First-principles data

With HSE, we obtain for tetragonal PdNiSn4 (P4/mmm) (P = 6 GPa) a lowest q = 0 optical phonon frequency ν_opt (minus sign if imaginary) of 83.22 cm⁻¹. With r²SCAN+D3(BJ), we obtain for hexagonal CaCdAsH (P63mc) (+1.5% [11-20] uniaxial strain, lateral dimensions fixed) a lowest q = 0 optical phonon frequency ν_opt (minus sign if imaginary) of 60.66 cm⁻¹, a direction-averaged optical dielectric constant of 8.200 and an isotropically averaged refractive index n(λ → ∞) of 2.864. Calculations on monoclinic Sc3HfZr2Ni6 (C2/m) ((001) in-plane biaxial strain of +2%) with GGA-PBEsol yield a lowest q = 0 optical phonon frequency ν_opt (minus sign if imaginary) of -26.87 cm⁻¹. With PET-OMat-S (machine-learned potential), we obtain for rhombohedral Al4BNSb4 (R3m) a lowest q = 0 optical phonon frequency ν_opt (minus sign if imaginary) of -86.83 cm⁻¹. Calculations on trigonal SrMoF6 (P312) ((11-20) in-plane biaxial strain of +1.6%) with GGA-PBEsol yield a lowest q = 0 optical phonon frequency ν_opt (minus sign if imaginary) of -40.19 cm⁻¹. Calculations on rhombohedral LaHF2 (R3m) with PET-MAD-S 1.6+D3(BJ) (machine-learned potential) (remark: doubtful: it relaxed to a cell whose proportions differ from the given one's by over 8%) yield a lowest q = 0 optical phonon frequency ν_opt (minus sign if imaginary) of 164.9 cm⁻¹. Calculations on monoclinic ordered CaCu2Te1.5Se0.5 (Cm) (P = 3 GPa) with r²SCAN yield a lowest q = 0 optical phonon frequency ν_opt (minus sign if imaginary) of 40.43 cm⁻¹. With PET-MAD-S 1.6 (machine-learned potential), we obtain for tetragonal CdAl2Te4 (P-42m) a lowest q = 0 optical phonon frequency ν_opt (minus sign if imaginary) of 51.79 cm⁻¹, an average lattice thermal conductivity at 300 K of 5.367 W/(m K), a κ_L perpendicular to c at 300 K of 6.388 W/(m K), a κ_ph ∥ c at 300 K of 3.326 W/(m K) and an isotropic average of the lattice thermal conductivity tensor at 300 K in the absence of isotopic disorder of 5.508 W/(m K). Calculations on rhombohedral BaSbO3 (R-3) ((11-20) in-plane biaxial strain of -1.5%) with r²SCAN yield a lowest q = 0 optical phonon frequency ν_opt (minus sign if imaginary) of 49.31 cm⁻¹. With LDA, we obtain for trigonal W2Cu (P-3m1) a lowest q = 0 optical phonon frequency ν_opt (minus sign if imaginary) of 73.27 cm⁻¹. Calculations on tetragonal LuZnAsO (P4/nmm) with PET-MAD-S 1.6 (machine-learned potential) yield a lowest q = 0 optical phonon frequency ν_opt (minus sign if imaginary) of 40.11 cm⁻¹, an average lattice thermal conductivity at 300 K of 3.336 W/(m K), a κ_L perpendicular to c at 300 K of 4.344 W/(m K), a κ_ph ∥ c at 300 K of 1.320 W/(m K) and an isotropic average of the lattice thermal conductivity tensor at 300 K in the absence of isotopic disorder of 3.346 W/(m K). Calculations on rhombohedral Ge6SiC (R3m) (under uniaxial strain of -1% in the [0001] direction) with GGA-PBEsol yield a lowest q = 0 optical phonon frequency ν_opt (minus sign if imaginary) of 52.07 cm⁻¹. With HSE, we obtain for orthorhombic Rb2AuCl (Cmcm) (under uniaxial strain of -2.4% in the [010] direction) a lowest q = 0 optical phonon frequency ν_opt (minus sign if imaginary) of 24.36 cm⁻¹. With GGA-PBEsol, we obtain for SrMg2Ti2O7 (Imm2) (-3% uniaxial strain along [100]) a lowest q = 0 optical phonon frequency ν_opt (minus sign if imaginary) of 102.6 cm⁻¹, a direction-averaged optical dielectric constant of 4.922 and an isotropically averaged refractive index n(λ → ∞) of 2.219. With r²SCAN, we obtain for trigonal CdHg5Te6 (P3m1) (under uniaxial strain of -1.6% in the [0001] direction) a lowest q = 0 optical phonon frequency ν_opt (minus sign if imaginary) of 14.40 cm⁻¹. With GGA-PBEsol, we obtain for tetragonal HfPt2Au (I4/mmm) (+1% biaxial strain in (001), no Poisson relaxation) a lowest q = 0 optical phonon frequency ν_opt (minus sign if imaginary) of 107.9 cm⁻¹. Calculations on trigonal ZrSn2S4Se2 (P3m1) (P = 1 GPa) with HSE06+D3(BJ) yield a lowest q = 0 optical phonon frequency ν_opt (minus sign if imaginary) of 30.45 cm⁻¹. With PET-MAD-S 1.6 (machine-learned potential), we obtain for Zn2LaPtGa (I4mm) a lowest q = 0 optical phonon frequency ν_opt (minus sign if imaginary) of 51.27 cm⁻¹. Calculations on orthorhombic KNa2MgH5 (Immm) with PET-OMat-S (machine-learned potential) yield a lowest q = 0 optical phonon frequency ν_opt (minus sign if imaginary) of 102.4 cm⁻¹. With rigid-ion Morse (force field), we obtain for MgSc2SnO6 (R3) a lowest q = 0 optical phonon frequency ν_opt (minus sign if imaginary) of 205.0 cm⁻¹. With r²SCAN, we obtain for cubic Ba6ZrO8 (Fm-3m) a lowest q = 0 optical phonon frequency ν_opt (minus sign if imaginary) of 25.75 cm⁻¹, an average lattice thermal conductivity at 300 K of 1.952 W/(m K) and an isotropic average of the lattice thermal conductivity tensor at 300 K in the absence of isotopic disorder of 1.955 W/(m K). With LDA, we obtain for rhombohedral HgZn5S4Te2 (R3) a lowest q = 0 optical phonon frequency ν_opt (minus sign if imaginary) of 37.56 cm⁻¹. Calculations on tetragonal LuInV2O8 (I-4) with GGA-PBEsol yield a lowest q = 0 optical phonon frequency ν_opt (minus sign if imaginary) of 119.2 cm⁻¹. Calculations on trigonal PdCo2InSb (P3m1) with HSE yield a lowest q = 0 optical phonon frequency ν_opt (minus sign if imaginary) of 87.40 cm⁻¹. With r²SCAN, we obtain for orthorhombic VPt2 (Cmcm) a lowest q = 0 optical phonon frequency ν_opt (minus sign if imaginary) of 65.10 cm⁻¹. With HSE, we obtain for cubic SrZn2Y (Fm-3m) a lowest q = 0 optical phonon frequency ν_opt (minus sign if imaginary) of 81.36 cm⁻¹. With PET-OMAD-S (machine-learned potential), we obtain for hexagonal Ti2S (P63/mmc) (keeping the Hf2S lattice) a lowest q = 0 optical phonon frequency ν_opt (minus sign if imaginary) of 88.20 cm⁻¹. With GGA-PBEsol, we obtain for half-Heusler TiPtGe (under uniaxial strain of +2% in the [001] direction) a lowest q = 0 optical phonon frequency ν_opt (minus sign if imaginary) of 194.4 cm⁻¹. With PET-OMat-S (machine-learned potential), we obtain for orthorhombic In2Te (Cmcm) a lowest q = 0 optical phonon frequency ν_opt (minus sign if imaginary) of 21.83 cm⁻¹. With GGA-PBEsol, we obtain for ilmenite-type lithium metaniobate (+1% biaxial strain in (0001), no Poisson relaxation) a lowest q = 0 optical phonon frequency ν_opt (minus sign if imaginary) of 165.9 cm⁻¹, a direction-averaged optical dielectric constant of 4.468, an isotropically averaged refractive index n(λ → ∞) of 2.114 and a birefringence n_∥ − n_⊥ relative to the optic axis of -0.425. When unstrained LiNbO3 (R3c) is measured, the electronic permittivity is 4.5 (single crystal, at 1060 nm, square of refractive index at 1.06 um), the refractive index is 2.2 (at 1060 nm, 298 K) and the size of the birefringence is 0.09 (single crystal, at 589 nm). Calculations on monoclinic Co2NiGe3 (C2/m) with GGA-PBEsol yield a lowest q = 0 optical phonon frequency ν_opt (minus sign if imaginary) of 106.7 cm⁻¹. Calculations on tetragonal Sc2CuIn (P4/mmm) (P = 1 GPa) with GGA-PBEsol yield a lowest q = 0 optical phonon frequency ν_opt (minus sign if imaginary) of 110.9 cm⁻¹.